Calculated properties

Within ωB97M-V/SMD//B3LYP-D4 with no outer waters, the aqueous conversion of [RuF5(OH)]³⁻ (octahedral, doublet) to [RuF5(OH)]³⁻ (octahedral, quartet) (remark: not checked against measurements) is found to have a standard Gibbs energy change at 25 °C of 73.5 kJ/mol.

Within r²SCAN-D4/SMD//B3LYP-D4 with no outer waters, the aqueous process yielding the trigonal-bipyramidal anion [SnCl(OH)4]⁻ from the octahedral anion [SnCl(OH)4(H2O)]⁻ (singlet reactant and product) (balanced with H2O(l)) (remark: not checked against measurements) is found to have a standard Gibbs energy change at 25 °C of -4.2 kJ/mol.

Within ωB97M-V/SMD//B3LYP-D4 with no outer waters, the aqueous conversion of [Fe(C3H4N2)(H2O)5]²⁺ (octahedral, quintet, ligand bound by 1 ring N, protonated at ring N) to [Fe(C3H4N2)(H2O)4]²⁺ (trigonal bipyramidal, quintet, ligand bound by 1 ring N, protonated at ring N) (balanced by liquid water; ligand, in any protonation state: pyrazole) (remark: not checked against measurements) is found to have a standard Gibbs energy change at 25 °C of 14.0 kJ/mol.

Within ωB97M-V/SMD//B3LYP-D4 with no outer waters, the aqueous conversion of [In(CH4N2O)(H2O)5]³⁺ (octahedral, singlet, ligand bound by 1 carbonyl O) to [In(CH4N2O)(H2O)6]³⁺ (pentagonal bipyramidal, singlet, ligand bound by 1 carbonyl O) (balanced by liquid water; ligand, in any protonation state: urea) (remark: not checked against measurements) is found to have a standard Gibbs energy change at 25 °C of 15.9 kJ/mol.

the aqueous conversion of [Cu(C2H4NO2)2(H2O)] (square pyramidal, doublet, ligand bound by 2 amine N and 2 carboxyl O) to [Cu(C2H4NO2)2] (square planar, doublet, ligand bound by 2 amine N and 2 carboxyl O) (balanced by liquid water; ligand, in any protonation state: glycinate) was studied in PBE0-D3(BJ)/SMD//B3LYP-D4 with no outer waters (remark: not checked against measurements), where its standard Gibbs energy change at 25 °C equals -1.5 kJ/mol.

the conversion of singlet distorted octahedral [ZrF(OH)3(H2O)2] to singlet trigonal bipyramidal [ZrF(OH)3(H2O)] in aqueous solution (balanced with H2O(l)) was studied in ωB97M-V/SMD//B3LYP-D4 with no outer waters (remark: not checked against measurements), where its standard Gibbs energy change at 25 °C equals 15.9 kJ/mol.

Within r²SCAN-D4/SMD//B3LYP-D4 with no outer waters, the aqueous conversion of H4P2O7 (singlet, closed by a hydrogen bond from an acidic OH to another of its oxygens, protonated at phosphoryl O ×4) to H4P2O7 (singlet, protonated at phosphoryl O ×4) (ligand, in any protonation state: pyrophosphate) (remark: not checked against measurements) is found to have a standard Gibbs energy change at 25 °C of 2.4 kJ/mol.

the aqueous conversion of [CeF4(H2O)2]⁻ (distorted octahedral, doublet) to [CeF4(H2O)3]⁻ (capped trigonal prismatic, doublet) (balanced by liquid water) was studied in PBE0-D3(BJ)/SMD//B3LYP-D4 with no outer waters (remark: not checked against measurements), where its standard Gibbs energy change at 25 °C equals 13.3 kJ/mol.